DFT results

* InGaZnO4 (R3m) with H on 1.56% of the O sites (7.7×10²⁰ cm⁻³), crystal with Ga and Zn in separate layers, periodic array of neutral dopants, site beside 1 Ga and 3 Zn, at the undoped r2SCAN lattice, no spin-orbit coupling: LAK on r²SCAN geometries (remark: the same calculation in HSE06 missed its lab check) cc component of the optical mass tensor for undoped host bands rigidly filled to the same electron density 0.400 m0, free-carrier optical mass for light polarized perpendicular to c (rigid-band host, equal electron concentration) 0.391 m0
* gas-phase dissociation SiMe2(iPr)⁻ → SiMe2⁻ + iPr: ωB97M-V//ωB97X-D3(BJ) (remark: not checked against measurements) energy change on dissociation at 0 K 2.96 eV
* Σ51 (551)[1-10] symmetric tilt grain boundary in rock-salt TiN: r2SCAN (remark: not checked against measurements) work of separation relative to the crystal's relaxed free surfaces 3.87 J m-2, single-crystal cleavage work parallel to the boundary planes 6.03 J m-2
* trigonal CTa$_2$ (P-3m1), interstitial copper atom: PBEsol on r²SCAN geometries (remark: not checked against measurements) impurity formation energy of Cu with μ_Cu = E$_{bulk}$(Cu) 4.04 eV
* amorphous SiO$_2$ with 4.1 OH per nm² plus the O-WF$_5$* groups left by O-H* + WF$_6$ → O-WF$_5$* + HF, reaction WF5* + H2 → WHF4* + HF, in-plane cell area 1.45 nm²: r²SCAN+rVV10 (remark: one patch of a glass that a learned potential made; the reference surface relaxed to a lower form; the slab has a lower form) W–H bond length of the newly formed bond in the product 1.69 Å
* cubic diamond (C), substitutional boron atom next to a substitutional boron atom, most stable geometry for each charge state: HSE06 hydrostatic strain-induced shift in formation energy for charge state q = 0 at ΔV/V = -1.5% 190 meV, hydrostatic strain-induced shift in formation energy for charge state q = 0 at ΔV/V = +1.5% -190 meV, formation energy relative to the unstrained crystal at -2% biaxial strain in the (001) plane, most stable orientation, defect charge 0 386 meV, formation energy relative to the unstrained crystal at +2% biaxial strain in the (001) plane, most stable orientation, defect charge 0 -491 meV, ΔE$_{form}$ (-1% strain, uniaxial stress ∥ [110], q = 0, most stable orientation) 69 meV, ΔE$_{form}$ (+1% strain, uniaxial stress ∥ [110], q = 0, most stable orientation) -134 meV
* (0001) surface of rhenium carrying 1.0 Cl per nm² on the terrace, etch step *ReCl2 + *Cl → ReCl3(g) (the Re is an adatom, and takes Cl from the terrace), 1.05 nm² slab cell: transition-state theory on r²SCAN+rVV10 (remark: not checked against measurements; a higher saddle may lie on the way; the products lie above the transition state) log10 of the rate constant for crossing the barrier (in s⁻¹) at 25 °C -6.4, log10 of the rate constant for crossing the barrier (in s⁻¹) at 250 °C 2.0, log10 of the rate constant for crossing the barrier (in s⁻¹) at 600 °C 6.4
* otherwise clean Si(001)-2×1, with its top layer of Ge, reaction Cl* + H* → HCl(g) (recombinative desorption) at the two atoms of one dimer (Ge-Cl and Ge-H), 2.36 nm² cell: transition-state theory on rev-vdW-DF2//r²SCAN+rVV10 (remark: r2SCAN+rVV10 missed its lab check on barriers; the products lie above the transition state) log10 of the rate constant in s⁻¹ at 400 °C 2.8, log10 of the rate constant in s⁻¹ at 600 °C 5.2, log10 of the rate constant in s⁻¹ at 800 °C 6.7, log10 of the rate constant in s⁻¹ at 1000 °C 7.7
* non-crystalline Si$_3$N$_4$ with 4.3 surface NH$_2$ and 4.3 surface NH per square nanometer, reaction [C5H7O2]* + Hf(NMe2)4 → NMe2* + [C5H7O2]Hf(NMe2)3 (Hf(NMe2)4 = tetrakis(dimethylamido)hafnium) at a full inhibitor layer of acetylacetone (enol) (bound by Hacac + NH2* → C5H7O2* + NH3; 3.4 per nm²), less one molecule per cell,, 1.16 nm² slab cell, gas phase at 10 Pa: transition-state theory on HSE06-D3(BJ)//r²SCAN+rVV10 (remark: not checked against measurements; from a constrained structure, not a true saddle; its edge-sharing tetrahedra may be unusually reactive; one patch of a glass that a learned potential made; the final products' energy is unknown; the slab has a lower form; with estimated vibrations) log10(r$_{net}$ / s⁻¹) per site at 150 °C, competing reactions neglected -45.8, log10(r$_{net}$ / s⁻¹) per site at 250 °C, competing reactions neglected -38.4, log10(r$_{net}$ / s⁻¹) per site at 350 °C, competing reactions neglected -33.3
* α-Ga$_2$O$_3$, zirconium incorporated on the gallium sublattice: DD-RSH-CAM + a hydrogenic model with r²SCAN's band mass (remark: less sure for a partly filled d or f shell; the host's gap may be too wide; this method missed its lab check) (0/+1) donor level above the valence band 5.89 eV, (0/+1) donor level below the conduction band 0.02 eV
* gas-phase dissociative ionization e⁻ + GeEt3 → GeEt2⁺ + C2H5 + 2 e⁻: ωB97M-V//ωB97X-D3(BJ) (remark: not checked against measurements) thermochemical reaction threshold ΔE(0 K) 9.45 eV
* reaction Mo(CH3NCH2)(N(CH3)2)3* → Mo(N(CH3)2)3* + CH3NCH2* on Si-terminated Mo3Si(110): r²SCAN+rVV10//rev-vdW-DF2 (remark: the same calculation in rev-vdW-DF2 missed its lab check) E$_a$ from the adsorbed reactant 0.32 eV
* clean Ru(0001), reaction [C2H5O]* + HfI4 → I* + [C2H5O]HfI3 at a full inhibitor layer of ethanol (bound by EtOH → C2H5O* + ½ H2; 5.7 per nm²), less one molecule per cell,, 1.57 nm² slab cell, gas phase at 10 Pa: transition-state theory on optB88-vdW//r²SCAN+rVV10 (remark: not checked against measurements; a lower path may exist; from a constrained structure, not a true saddle; the top may be a constrained point on the way into the layer; with estimated vibrations) log10(k/s⁻¹) from the adsorbed state at 250 °C 8.2
* interstitial B at the Si-terminated CoSi$_2$(111)/Ta-terminated WC-type TaN(0001) coincidence interface, one solute atom per 0.86 nm², with TaN strained -2.2% and -2.2% to fit a 7:12 surface-cell match at 10.9° rotation: r2SCAN (remark: not checked against measurements; an idealized interface, with no sites tried inside the TaN; the conductor would break within itself first) free surface segregation energy, bulk CoSi$_2$ interstitial site → CoSi$_2$ fracture surface (negative when surface-bound) -1.96 eV
* gas-phase dissociative electron attachment e⁻ + AlCl(NHMe) → AlCl + NHMe⁻: CCSD(T)//ωB97X-D3(BJ) (remark: not checked against measurements) thermochemical reaction threshold ΔE(0 K) 1.74 eV
* a-In-Zn-O (cation ratio In:Zn = 1:3), O atom (neighbours Zn at 1.92 Å (which has 3 O), Zn at 1.99 Å (4 O), Zn at 2.02 Å (4 O), In at 2.20 Å (6 O); 2.75 Å from the defect) at an O vacancy (charge +1; the missing O was bonded to 1 In and 3 Zn; nearest metals Zn at 1.6 Å, In at 2.1 Å, Zn at 2.1 Å, Zn at 2.5 Å and Zn at 3.1 Å): HSE06 on r²SCAN geometries (remark: a learned potential made the glass; it may ionize in a larger cell; this form is never the stable one in HSE06) s-like net spin within the atom's PAW radius 0.005 electrons, p-projected spin density integrated over the atomic PAW sphere 0.035 electrons
* V_O defect in amorphous Ga-Zn oxide, Ga/Zn = 1/2, sample #5 (156 atoms), Fermi level at the CBM, relative to ½O$_2$: HSE06 (relaxed in HSE06) (remark: a learned potential made the glass; not checked against measurements) formation plus migration energy for long-range diffusion, from the lowest-energy site, charge state +2 4.88 eV
* (001)-oriented silicon (2×1 surface, bare apart from the active site), band of the Si-Si stretch of SiH2 bonded to two Si (mixed with the motion of the slab's own bonds; the higher in wavenumber of 2 such; one mode per cell) at the reacting site before the step SiH2* → Si* + H2(g) (bridging the two atoms of one dimer (Si and Si)), 2.4 nm² per periodic cell: PBEsol average length of the stretching bonds 2.328 Å
* zinc blende GaN with B on 20.8% of the cation sites, stress-free, one quasi-random Ga38B10N48 cell: LDA (remark: not checked against measurements) ΔE vs. wurtzite (B4) 24.2 meV per formula unit
* t-phase Hf$_{0.5}$Zr$_{0.5}$O$_2$ (P42/nmc) with 6.25% Sb (cation-site basis) and 1.56% compensating O vacancies (O-site basis), unstressed, disorder represented by a single Hf$_{15}$Zr$_{15}$Sb$_2$O$_{63}$ quasirandom cell: PBEsol (remark: not checked against measurements; the tetragonal cell is distorted, and is tetragonal only on average) direction-averaged optical permittivity 5.46
* intermediate in the aqueous oxidation of the Si-Si bond of Si(OH)3-SiH3 (a cluster model of silicon) by H2O2, no further explicit waters, etchant at 1 mol/L, multistep oxidation; at this point: adduct: B3LYP-D4/C-PCM Si-Si bond distance (bond to the leaving group) 2.383 Å
* single Mo adatom on freestanding single-layer h-BN with an B-centred tetravacancy (central B and its three neighbours removed): rev-vdW-DF2 on r²SCAN+rVV10 geometries (remark: the same calculation in r2SCAN+rVV10 missed its lab check) adsorption energy at the most stable site, relative to the isolated atom (positive = bound) 3.05 eV, most favourable site energy, adatom on the perfect sheet taken as zero -2.80 eV
* gaseous NiCl2: PBE0-D3(BJ) permanent electric dipole moment 0.00 D, HOMO level -9.29 eV, calculated ε$_{LUMO}$ − ε$_{HOMO}$ 4.77 eV, E$_{ZPE}$ 6.3 kJ/mol, standard molar entropy S°_m(298 K) 284 J/(mol K), wavenumber of the strongest IR-active mode in the harmonic approximation 526 cm⁻¹
* Ru(cyclo[CCHCHCHCH]) adsorbed on Ru/Si-terminated CsCl-type RuSi(110): RPBE//rev-vdW-DF2 (remark: the same calculation in rev-vdW-DF2 missed its lab check) reaction energy of formation from solid ruthenium, gaseous CH$_4$ and gaseous H$_2$ 7.58 eV
* CH$_3$C(O)$_2$CHC(CH$_3$)O/Mo(110) adsorption system: RPBE//rev-vdW-DF2 (remark: the same calculation in rev-vdW-DF2 missed its lab check) formation energy (gas-phase references: CH$_4$, H$_2$O, H$_2$) 4.84 eV
* monoclinic HfO$_2$ (P2$_1$/c), sodium incorporated on the hafnium sublattice, charge -2, spin 1/2, about C1 symmetry, nucleus: O with 2 Hf at 2.04 to 2.10 Å, 1 O at 2.15 Å and 1 Na at 2.36 Å, with the most spin: HSE06 (remark: this charge is never the stable one) oxygen-17 hyperfine interaction tensor eigenvalue closest to zero 70.6 MHz, ¹⁷O principal hyperfine coupling constant (middle by magnitude) 72.9 MHz, oxygen-17 hyperfine interaction tensor eigenvalue farthest from zero -259 MHz, core-polarization contribution to the ¹⁷O isotropic hyperfine coupling constant 95.0 MHz
* gaseous W(OMe)2, name: dimethoxotungsten: PBE0-D3(BJ)//ωB97X-D3(BJ) (remark: the singlet is spin-contaminated, so the true gap is probably about twice this; a ground state's spin is unsure) singlet energy relative to the triplet (without ZPE) 0.25 eV
* a-InGaZnO$_4$ obtained at a quenching rate of 3 K ps⁻¹, O atom (bonded to 1 In and 2 Zn; to 2 In and 2 Zn without the defect; 3.02 Å from the defect) at interstitial H (charge -1; as H on metal; nearest metals Ga at 1.6 Å, Zn at 2.0 Å, Ga at 2.7 Å, Ga at 2.8 Å and Zn at 3.0 Å): r2SCAN (remark: such values missed their lab check; a learned potential made the glass; usually not the lowest form at this charge) ¹⁷O NMR quadrupolar coupling parameter C_Q 4.26 MHz, quadrupolar asymmetry 0.58
* gas-phase dissociative electron attachment e⁻ + OMCTS → C8H23O4Si4⁻ (SMILES [CH2][Si]1(C)O[Si](C)(C)O[Si](C)(C)O[Si](C)(C)O1) + H, parent molecule: octamethylcyclotetrasiloxane: B2GP-PLYP-D3(BJ)//ωB97X-D3(BJ) (remark: not checked against measurements) thermochemical reaction threshold ΔE(0 K) 2.93 eV
* AsGa, interstitial nitrogen atom, charge 0, spin 1/2, about C2v symmetry, nucleus: As with 1 N at 1.78 Å and 2 Ga at 2.41 Å, with the most spin: r²SCAN on HSE06 geometries (remark: the isotropic part lacks core polarization; in a test radical the isotropic part was over 25% off the all-electron value) isotropic hyperfine coupling to arsenic-75 124 MHz, axial hyperfine interaction parameter b for ⁷⁵As (where A∥ = a + 2b) 226 MHz
* cubic Dy$_2$O$_3$ (Ia-3), interstitial tantalum atom, growth conditions chosen to minimise the dopant's formation energy, Ta chemical potential 0 eV referenced to the element: r²SCAN with HSE06 band edges (remark: a lower state may be missing; an unsure finite-size correction; the guest's 4f shell is frozen; not checked against measurements) defect formation energy at the valence band maximum (q = +5) -11.36 eV, defect formation energy at the valence band maximum (q = +4) -8.59 eV, defect formation energy at the valence band maximum (q = +3) -5.51 eV, formation energy (E$_F$ = E$_g$/2) 2.27 eV
* amorphous mixed oxide of indium, gallium and zinc in the atomic proportions 2:3:1, O atom (bonded to 1 In and 2 Ga at 1.84 to 2.22 Å), quenched structure 2, no defects: LAK on r²SCAN geometries (remark: such values missed their lab check; a learned potential made the glass) ¹⁷O NMR quadrupolar coupling parameter C_Q 5.17 MHz